DFT results

In3Ni2 (P-3m1, #164), +1.6% uniaxial strain along [11-20], other dimensions held by r2SCAN meta-GGA -> average nearest-neighbour interatomic distance 2.628 Å, shortest bond length from Ni to its first coordination sphere 2.624 Å, maximum first-shell bond length around nickel 2.969 Å
Ga2Se2S (Cm), -4.5% biaxial strain in the (100) plane, other dimensions held by r2SCAN+D3(BJ) -> average nearest-neighbour interatomic distance 2.334 Å, shortest bond length from S to its first coordination sphere 2.246 Å, maximum first-shell bond length around sulfur 2.503 Å
BaPt2Ga2 (I4/mmm), on the lattice of BaAu2Ga2 by r2SCAN meta-GGA -> average nearest-neighbour interatomic distance 2.789 Å, average of the 5 shortest interatomic distances from the Pt site 2.695 Å
zinc-blende magnesium telluride, +1.6% biaxial strain in the (001) plane, other dimensions held by r2SCAN meta-GGA -> average nearest-neighbour interatomic distance 2.827 Å, shortest bond length from Te to its first coordination sphere 2.827 Å, maximum first-shell bond length around tellurium 2.827 Å
ordered CaAuAs0.5P0.5 (P3m1, #156), +3.6% shear strain between [0001] and [11-20] by GGA-PBEsol -> average nearest-neighbour interatomic distance 2.688 Å, shortest bond length from Ca to its first coordination sphere 3.083 Å, maximum first-shell bond length around calcium 3.265 Å
Al2BaSe2Te2 (Cccm, #66), +2% uniaxial strain along [100], other dimensions held by r2SCAN meta-GGA -> average nearest-neighbour interatomic distance 2.635 Å, shortest bond length from Ba to its first coordination sphere 3.544 Å, maximum first-shell bond length around barium 3.591 Å
Bi2Ba5OSe (P4/mmm, #123), on the lattice of Ba5Bi2OTe by HSE06 hybrid DFT -> average nearest-neighbour interatomic distance 3.184 Å, average of the 6 shortest interatomic distances from the Se site 3.536 Å
Ge5SSe2Te2 (R3m), +2% biaxial strain in the (0001) plane, other dimensions held by r2SCAN meta-GGA -> average nearest-neighbour interatomic distance 2.707 Å, shortest bond length from Te to its first coordination sphere 2.792 Å, maximum first-shell bond length around tellurium 3.339 Å